DFT results

We ran r2SCAN+rVV10//rev-vdW-DF2 on Mo(PhMe)2 adsorbed on Mo(110) precovered with 1.1 PhMe per nm² (slab area 1.75 × 10⁻¹⁴ cm² per cell) (remark: the same calculation in rev-vdW-DF2 missed its lab check on clean surfaces) and found that its binding energy to the surface (negative if bound) is -1.95 eV and its change in adsorption energy relative to the clean surface (positive = weaker binding) is 0.39 eV. We ran DFT (r2SCAN) on a Ga atom (bonded to 5 O; to 4 O without the defect; 3.72 Å from the defect) at interstitial H (charge +1; as a hydroxyl; nearest metals Ga at 2.5 Å, In at 2.7 Å, In at 2.9 Å, Zn at 3.1 Å and Ga at 3.1 Å) in amorphous 2:3:1 indium-gallium-zinc oxide (remark: not checked against measurements; a learned potential made the glass; without the cell's charged background, about 0.2 eV higher per unit of positive charge; with the core hole its sign may differ) and found that its Ga 1s BE shift (initial state only) vs. mean Ga BE of the defect-free film is 0.05 eV and its initial-state contribution to the Ga 1s binding energy shift, referenced to the same atom with no defect present is 0.03 eV. When a free-standing ZrO₂ slab (parent phase: non-polar orthorhombic Pbcn, orientation: (001), cation layers: 6) (indexed with a = 5.0 Å, b = 5.6 Å, c = 5.2 Å, coverage of 1 H₂O per 28 Å² on each surface) is calculated with r2SCAN+rVV10 (remark: not checked against measurements; the Pbcn crystal isn't quite a minimum; it may have no barrier to the lower form; only metastable), the percentage change from bulk in the separation of cation layers 1 and 2 (labelled from the surface inwards, mean of upper and lower faces) is 2.1 %, the percentage change from bulk in the separation of cation layers 2 and 3 (labelled from the surface inwards, mean of upper and lower faces) is -0.4 % and the percentage change from bulk in the separation of cation layers 3 and 4 (labelled from the surface inwards, mean of upper and lower faces) is 1.2 %. We ran harmonic transition-state theory on rev-vdW-DF2 on the reaction HfH(NH2)CpCl2* → HfH(NH2)Cl2* + (Cp)* on Hf/N-terminated HfN(100) (remark: this method missed its lab check on barriers) and found that its decadic logarithm of the forward rate coefficient in s⁻¹ at 200 °C is 4.3, its decadic logarithm of the forward rate coefficient in s⁻¹ at 300 °C is 5.8, its decadic logarithm of the forward rate coefficient in s⁻¹ at 400 °C is 6.8 and its log₁₀(k_−1/s⁻¹), reverse step, per site with θ = 1 for each reacting adsorbate, T = 300 °C is 1.9. We ran LAK on r2SCAN geometries on a Zn atom (bonded to 4 O; 3.01 Å from the defect) at an O vacancy holding one H (charge +1; as H on metal; the missing O was bonded to 2 Ga and 1 Zn; nearest metals Ga at 1.9 Å, Ga at 2.0 Å, Zn at 2.6 Å, Zn at 3.0 Å and Zn at 3.4 Å) in a-Ga-Zn-O (cation ratio Ga:Zn = 1:5) (remark: such values missed their lab check; a learned potential made the glass; the sign means little, as η is near 1) and found that its ⁶⁷Zn NMR quadrupolar coupling parameter C_Q is -9.4 MHz. When an Zn atom dissolved interstitially in amorphous SrTiO₃ (charge state +2, averaged over cells) is calculated with DFT (r2SCAN) (remark: a learned potential made the glass), the QTAIM charge of Zn at the start of migration is 1.27 e, the M_tot (initial state of migration) is 0.0 μB, the distance between Zn and the closest neighboring atom in the initial configuration for migration is 1.94 Å and the E_strain of the glass (initial state of migration) is 2.54 eV. When the third transition structure along the Si–N scission pathway for the aqueous reaction of H₂PO₄⁻ with silicon nitride modeled as a Si(NH₂)(OH)₂-NH₂ cluster (3 further explicit waters, etchant at 1 mol/L, associative path; at this point: Si-N breaks) is calculated with B3LYP-D4/C-PCM, the silicon–nitrogen separation along the bond to the leaving group is 2.722 Å and the imag. freq. (abs. value) is 110 cm^-1. We ran r2SCAN + one-dimensional multiphonon theory with HSE06 coupling on a Ru(Ti) center in rutile titanium(IV) oxide [P4₂/mnm] (total spin moment of 1 μB in the +3 charge state and 2 μB in the +2 charge state) (remark: depends on the cell's size; the host also self-traps holes; from an extrapolated curve; such values missed their lab check badly, and real capture can be far faster) and found that its hole-capture cross section of the +2 charge state at 300 K, direct multiphonon process is 1.2e-17 cm². We ran hybrid DFT (HSE06) on the Sc(Hf)–Sc(Hf) pair in ordered Hf₀.₅Zr₀.₅O₂ [Pc] (polar orthorhombic phase, Hf and Zr in alternate (001) planes, charge -1, spin 1/2, about C1 symmetry, nucleus: O with 2 Zr at 2.04 to 2.14 Å and 1 Hf at 2.15 Å, 2.77 Å from the atom with the most spin) (remark: this charge is never the stable one) and found that its ¹⁷O Fermi contact term is -5.37 MHz, its ¹⁷O anisotropic hfi parameter (A∥ − a)/2 is -4.42 MHz, its ¹⁷O nuclear quadrupole coupling e²Qq/h is 2.15 MHz, its asymmetry parameter of the electric-field-gradient (EFG) tensor is 0.79, its N↑ − N↓ in the atom's Voronoi cell is 0.023 electrons and its spin-up minus spin-down s occupation in the atom's PAW sphere is 0.001 electrons. We ran rev-vdW-DF2 on CH₃CH(CH₃)NCHCNCH(CH₃)CH₃ adsorbed on the Co/Si-terminated CoSi₂(110) surface and found that its Bader charge on the adsorbate (net) is -1.80 e, its ΔΦ_ads at an area of 1.62 nm² per adsorbate is -0.95 eV and its maximum harmonic vibrational wavenumber of the adsorbate is 3116 cm^-1. When gaseous Mo(CH3N(CH3)NH)Br3 is calculated with r2SCAN-D4//ωB97X-D3(BJ) (remark: the singlet is spin-contaminated, so the true gap may be twice this), the singlet–triplet gap (E_S − E_T) is 39.1 kJ mol⁻¹. When Zn/Ge co-substituted GaN in the layered hexagonal phase, kept flat, with cation-site fractions of 4.17% and 4.17%, respectively (fully relaxed, single Ga₄₄Zn₂Ge₂N₄₈ SQS) is calculated with r2SCAN+rVV10, the volume per cation is 22.21 Å³ and the ratio of the c to the a lattice parameter is 1.427. We ran BEEF-vdW on rev-vdW-DF2 geometries on an ordered monolayer of the thiol C18H38S (R-SH → RS* + ½ H2, R = octadecyl) on bare Ni(111) substrate (packing density 3.85 molecules/nm², 1 per supercell) (remark: not checked against measurements) and found that its reaction energy per molecule relative to the uncoated surface and gas-phase molecules (negative = favorable) is -2.30 eV and its φ (uncoated substrate) is 5.28 eV. When an O atom (in CO; bonded to C; one of 2 alike) of the adsorbed product of the step W(CO)5* → W(CO)4* + CO* (earlier: W(CO)6 dissociates at its bond to CO) on adsorbate-free Al(111) (coverage = 0.91/nm2) is calculated with PBEsol ΔSCF on r2SCAN+rVV10 geometries (remark: its lab check passed, but had no case like this; the product may have lower forms), the O 1s core-level binding energy relative to E_F (calibrated against one experimental peak) is 532.57 eV. We ran LAK on r2SCAN geometries on a Ga atom (bonded to 4 O; to 5 O without the defect; 2.38 Å from the defect) at an O vacancy (charge +2; the missing O was bonded to 3 Ga; nearest metals Ga at 1.9 Å, Ga at 2.1 Å, Ga at 2.4 Å, Ga at 3.5 Å and Ga at 3.5 Å) in amorphous Ga2O3 (remark: such values missed their lab check; a learned potential made the glass) and found that its ⁷¹Ga quadrupolar coupling constant C_Q is 33.9 MHz. We ran RPBE//rev-vdW-DF2 on 1,5-cyclooctadiene on the Rh(100) surface (cod: 1,5-cyclooctadiene) (remark: the same calculation in rev-vdW-DF2 missed its lab check) and found that its binding energy to the surface (negative if bound) is -0.30 eV and its formation energy ΔE_f with respect to gaseous CH₄ and H₂ is 8.99 eV.